According to RPBE + transition-state theory with r2SCAN vibrations, Al6Re in Cmcm, No. 63 (0.2 at.% excess Re) (remark: the same calculation in r2SCAN missed its lab check on diffusion in compounds; a lower path may exist) has an Arrhenius activation energy of the b-axis net-transport diffusion coefficient (not the tracer one) of Re at 300 °C of 2.46 eV, a log10 D_Re (cm²/s) at 100 °C, ∥ b, net transport, not tracer of -35.7, a log10 D_Re (cm²/s) at 300 °C, ∥ b, net transport, not tracer of -24.0 and a log10 D_Re (cm²/s) at 400 °C, ∥ b, net transport, not tracer of -20.8.

At the HSE06 on r2SCAN geometries level, an O atom (bonded to 1 In, 1 Ga and 1 Zn; 2.79 Å from the defect) at an O vacancy with one H 2.1 Å away (charge -1; as H on metal; the missing O was bonded to 2 Ga and 1 Zn; the metals nearest to the vacant site are Ga at 1.4 Å, Ga at 1.4 Å, Zn at 2.1 Å, In at 3.1 Å and Zn at 3.1 Å) in amorphous In-Ga-Zn oxide (In:Ga:Zn = 1:1:2) (remark: such values missed their lab check; a learned potential made the glass; metals trap two of the electrons, and in HSE06 such forms are almost never as stable as charge +1) shows a ¹⁷O NMR quadrupolar coupling parameter C_Q of 5.51 MHz.

According to HSE06 ΔSCF on r2SCAN geometries, As on Si's site next to S on C's site in 4H-SiC in P63mc (4H polytype, charge +1, on the Si site with 4 C at 1.89 to 1.90 Å and the C site with 4 Si at 1.88 to 1.90 Å, atom: S with 3 Si at 2.14 Å and 1 As at 2.67 Å, part of the defect) (remark: such values missed their lab check, which had only other elements) has a S 2p core-level shift with respect to S_C in the +2 charge state of -1.26 eV.

At the ωB97X-D3(BJ) level, the product complex (PC) for the ligand exchange WCl5(g) + Al(C2H5)3(g) → W(C2H5)Cl4(g) + Al(C2H5)2Cl(g) (doublet) shows a total spin population on the atoms of the first reactant of 1.01.

According to r2SCAN-D4/SMD//B3LYP-D4, the reaction in which NH3 cleaves the Ti–N bond of Ti(OH)3-NHTi(OH)3, a model fragment of an oxidised titanium nitride surface, in an aqueous medium (3 further explicit waters, etchant at 1 mol/L, a path on which the metal first binds the new group) (remark: this method missed its lab check; the metal has fewer neighbors than in many solids, so may react far more easily than its film; the metal may hold too few waters; ωB97M-V's barriers on metals are below measured ones; forms with a further bridge, which can be much lower, were left out) has a largest free energy barrier at 25 °C measured from the reactants or any preceding minimum of 29.9 kJ mol⁻¹ and a common logarithm of the transition-state theory (TST) rate per bond per second in 1 molar etchant at 25 °C of 7.6.

At the DFT-HSE06 level, a Ga atom (bonded to 2 N at 1.86 to 1.88 Å and 1 O at 1.91 Å; 1.8 Å from the defect's centre; 1.0 Å into the GaN from the interface at the Ga face (0001) of GaN) at an N vacancy (charge +3; 1.3 Å into the GaN from the interface at the Ga face (0001) of GaN) in a stack of SiO2/GaN structure with polar interfaces (remark: one small model of the interface; includes a wider rearrangement of the stack; atoms move off their sites) shows a ground-state IAO charge of Ga of 1.06 e.

At the r2SCAN+rVV10 level, the reaction S-H* + AlMe3 → S-AlMe2* + CH4 (first ligand exchange) on zinc-blende ZnS(110), one H2S per top Zn site, one third split into SH and H (1.22 nm² cell) (remark: this method missed its lab check on barriers; the reference surface relaxed to a lower form) shows an activation energy from the adsorbed state of 0.25 eV, an E_TS relative to separated reactants of -0.72 eV and a reverse reaction barrier relative to the adsorbed product state of 1.96 eV.

According to r2SCAN+rVV10, α-quartz SiO2(10-10) with 7.6 vicinal silanols per nm², after adsorbing 6.1 HCl per nm² (1.31 nm² cell) has an E_HOMO of the slab's top half (vs. vacuum level) of -8.25 eV and a conduction band minimum of the slab's upper half relative to vacuum of -2.08 eV.

At the HSE06-D3(BJ)//r2SCAN+rVV10 level, the etch step (*Si)(*SiH)SiI2 + HI(g) → (*Si)SiI3 + *SiH2 (HI breaking the Si-Si chain bond; once the site has reacted with 1 HI) on Si(110), with one H on each top Si atom (1.25 nm² cell) (remark: its k-points omit Γ, so the gap may be too wide) shows a theoretical E_gap (thin slab, incl. surface states, before reaction) of 2.21 eV, a HOMO level of the slab before the etch step (E_vac = 0) of -5.83 eV and a lowest unoccupied orbital energy of the initial slab on the absolute vacuum scale of -3.62 eV.

At the PBEsol ΔSCF on r2SCAN+rVV10 geometries level, a C atom (bonded to H, C and Co, and to 2 Rh of the surface) of intact adsorbed dicobalt hexacarbonyl tert-butylacetylene on clean Rh(111) (coverage 1.01 per nm²) (remark: its lab check passed, but had no case like this; partly dissociated, with a bond stretched by over 18%; at best metastable, as a reacted form is lower) shows a C 1s binding energy (referenced to the Fermi level, calibrated to one measured line) of 284.21 eV.

According to ωB97X-D3(BJ), the transition state of the gas-phase reaction MoH2Cp2 + Si(OH)(CH3)(OSiH3)2 → MoH(OSi(CH3)(OSiH3)2)Cp2 + H2 (singlet path; second reactant: a molecular model of a silanol beside a methyl; surface modeled: a low-k organosilicate) has an imaginary frequency ν‡ (absolute value) of 622 cm⁻¹, a length of the additional Mo-H bond between the two reactants of 2.36 angstrom, a Mo-H Mayer bond order (extra bond between the reactants) of 0.19 and a net charge of the first reactant fragment from Hirshfeld population analysis of 0.59 e.

According to r2SCAN ΔSCF, an O atom (neighbours Ga at 1.83 Å (which has 4 O), Zn at 1.94 Å (4 O), In at 2.35 Å (6 O), In at 2.50 Å (6 O); 2.53 Å from the defect) at an O vacancy (charge +2; the missing O was bonded to 2 In and 1 Ga; nearest metals Ga at 2.3 Å, In at 2.5 Å, In at 2.6 Å, Zn at 2.9 Å and In at 3.1 Å) in amorphous mixed oxide of indium, gallium and zinc in the atomic proportions 3:2:1 (remark: not checked against measurements; a learned potential made the glass; without the cell's charged background, about 0.2 eV higher per unit of positive charge) has an O 1s chemical shift in binding energy, referenced to the average of all O sites in the defect-free film of 0.36 eV.

At the DFT-PBEsol level, the Br adatom on the (0001) surface of Ru in P63/mmc, No. 194 (unreconstructed, with the A step (close-packed, with a square microfacet), on the vicinal (01-19) surface with terraces 10.5 Å wide on average, between A and B steps in turn, one Br per 8.1 Å of step, with Br at the step, bonded to 2 Ru of the step's edge) (remark: not checked against measurements) shows a relative energy ΔE with respect to the most favorable terrace site of -0.16 eV.

At the r2SCAN ΔSCF level, an In atom (neighbours O at 2.03, 2.09 and 2.10 Å; H at 1.72 Å; nearest metal In at 3.16 Å; 1.72 Å from the defect) at an O vacancy holding two H (charge 0; as two H on metals; the missing O was bonded to 2 In and 1 Ga; nearest metals Ga at 1.8 Å, In at 2.1 Å, In at 2.5 Å, Ga at 3.0 Å and Zn at 3.0 Å) in amorphous mixed oxide of indium, gallium and zinc in the atomic proportions 2:3:1 (remark: not checked against measurements; a learned potential made the glass) shows an In 3d chemical shift in binding energy, referenced to the average of all In sites in the defect-free film of 0.19 eV.

According to DFT-r2SCAN, the In–N complex (InZn–NSe) in ZnSe (charge 0) (remark: such values missed their lab check, which had only other elements) has a mean initial-state Zn 2p binding energy shift of 3 atoms at 2.5 Å from the defect centre, relative to the pristine crystal of -0.33 eV, a mean initial-state Se 3d binding energy shift of 3 atoms at 3.3 Å from the defect centre, relative to the pristine crystal of 0.25 eV, a mean initial-state Se 3d binding energy shift of 5 atoms at 4.0 Å from the defect centre, relative to the pristine crystal of -0.07 eV, a mean initial-state Se 3d binding energy shift of 3 atoms at 4.8 Å from the defect centre, relative to the pristine crystal of -0.11 eV and a mean initial-state Zn 2p binding energy shift of 2 atoms at 5.3 Å from the defect centre, relative to the pristine crystal of 0.12 eV.

At the DFT-r2SCAN level, Sc on Al's site next to Ti on Al's site in wurtzite AlN in P63mc (in its lowest form at each charge) (remark: not checked against measurements) shows a relaxation volume in charge state +1 with the Fermi level at the valence band maximum of 9.9 Å3, a relaxation volume of the defect with charge +1, electron chemical potential at the CBM of 16.6 Å3, a slope of defect formation energy vs. (001) biaxial tensile strain, charge state +1, Fermi level at VBM of -171 meV/%, a lowest slope of formation energy vs. tensile strain among defect orientations, uniaxial stress along [100], charge +1, Fermi level at the valence band maximum of -63 meV/% and a max. dE_f/dε over orientations (uniaxial stress ∥ [100], tensile ε > 0, q = +1, E_F = E_VBM) of -57 meV/%.

According to one-shot HSE06 on r2SCAN+rVV10 orbitals and geometries, an unsupported 6-cation-layer ZrO2 (100) slab cleaved from the centrosymmetric orthorhombic Pbcn phase (indexed on a 5.0 × 5.6 × 5.2 Å cell, with 1 HF taken up on each face per 29 Å² cell) (remark: not checked against measurements; the Pbcn crystal isn't quite a minimum; sensitive to the arrangement of H; the k-mesh can miss a band edge) has an ionisation energy I (mean of top and bottom faces) of 8.86 eV, an E_ea averaged over the two sides of 3.16 eV and a theoretical band gap (counting any surface states) of 5.70 eV.

At the rev-vdW-DF2//r2SCAN+rVV10 level, the reaction Li(THF)* + F* → Li vacancy + LiF(THF)(g) at a top Li atom (originally bonded to 5 F) on LiF(100) facet (1.18 nm² cell) (remark: not checked against measurements) shows an energy required for desorption of the etch product of 3.40 eV.

According to HSE06-D3(BJ)//r2SCAN+rVV10, a neutral Cd atom on Al's site in clean AlAs(110) surface (1.36 nm² cell) (remark: r2SCAN+rVV10 missed its lab check; its electronic state is in doubt) has a ΔE_seg(L6→L1, the top layer), negative for favourable segregation of -1.00 eV, a ΔE_seg from layer 6 to layer 2, negative when the atom prefers layer 2 of -0.25 eV, a subsurface segregation energy from layer 6 to layer 3, negative if favored of -0.10 eV and an E(layer 4) − E(layer 6) of -0.02 eV.

According to r2SCAN molecular dynamics, the recoil ejection of HfF from the surface of hydroxylated monoclinic HfO2(001), with 7.6 bridging OH per nm², then modified (OH replaced by F: 5.7 per nm²) (kick along the outward normal to the group HfF as a whole with ligands that it shared with its neighbours, which has 4 Hf-O, 1 Hf-F and 1 F-Hf bonds to the surface and whose Hf lies 1.16 Å below the highest atom, 1.06 nm² cell at 0 K) (remark: not checked against measurements) has a kinetic energy left in the outward centre-of-mass motion of HfF2O once free of the surface, estimated for a recoil of 17.54 eV of 1.99 eV and a kinetic energy left in the outward centre-of-mass motion of HfF2O once free of the surface, estimated for a recoil of 29.24 eV of 13.72 eV.

At the HSE06 ΔSCF on r2SCAN+rVV10 geometries level, a surface Si atom (bonded to Cl and 2 Ge, and to Cl of the adsorbate; 1.1 Å below the adsorbate-free surface's top heavy atom) beside reacted Cl2 (split into 2 × Cl (on Si)) on Si0.5Ge0.5(100)-(2×1):Cl with one Cl per dimer atom (coverage 0.82 per nm²) (remark: one random arrangement of the alloy; other products may be lower) shows a Si 2p3/2 core-level binding energy (CLBE, from the surface's pre-adsorption vacuum level, aligned to one measured peak) of 106.97 eV and a XPS chemical shift of Si 2p3/2 from the substrate component of 1.54 eV.

According to DFT-r2SCAN, an O atom (bonded to 4 In; 3.68 Å from the defect) at an O vacancy holding two H (charge +2; as one H on metal and a hydroxyl; the missing O was bonded to 3 In; nearest metals In at 1.9 Å, In at 2.3 Å, In at 2.7 Å, Zn at 3.3 Å and Zn at 3.4 Å) in amorphous indium zinc oxide with an atomic In:Zn ratio of 1:1 (remark: not checked against measurements; a learned potential made the glass; includes a lasting rearrangement of the glass; without the cell's charged background, about 0.2 eV higher per unit of positive charge; with the core hole its sign may differ) has an O 1s binding energy shift without final-state effects, relative to the O average in the defect-free film of 0.33 eV and an initial-state chemical shift of the O 1s XPS binding energy from the same atom's defect-free value of 0.07 eV.

At the optB88-vdW on rev-vdW-DF2 geometries level, an ordered monolayer of the alkyne C20H38 (C-H* + R-C≡CH → C-CH=CHR*, R = octadecyl) on diamond(111), with one H on each top C atom (3.65 molecules per nm², 1 per cell) (remark: not checked against measurements) shows an average reaction energy per adsorbate (uncoated surface and gas as reference, negative = favourable) of -3.23 eV.

According to CCSD(T)//ωB97X-D3(BJ), the gas-phase ion-pair formation e⁻ + Ga(SiMe3)Cl2 → Ga(SiMe3)Cl⁺ (rearranged) + Cl⁻ + e⁻ (remark: not checked against measurements) has a thermodynamic threshold (T = 0 K) of 6.23 eV.